Simulation summary

Task: estimate the HSEsol result for Ti$_{3}$B$_{4}$ (space group C2/m).
Answer: N(E) within ~0.4 eV of E$_{F}$ 0.245 states/eV per atom

Q: What does vdW-DF3-opt2 give for Au$_{2}$Pd$_{7}$ (space group P$\bar{3}$1m)?
A: The N(E) within ~0.4 eV of E$_{F}$ is 1.448 states/eV per atom.

Task: estimate the GGA-PBEsol result for substitutional rubidium on the cesium site in WCs$_{2}$ClBr$_{5}$ (space group I4mm) (1 in every 8 substituted).
Answer: N(E) within ~0.4 eV of E$_{F}$ 0.810 states/eV per atom

Q: What does SCAN+rVV10 give for Zr2Si (space group I4/mcm)?
A: The N(E) within ~0.4 eV of E$_{F}$ is 0.537 states/eV per atom.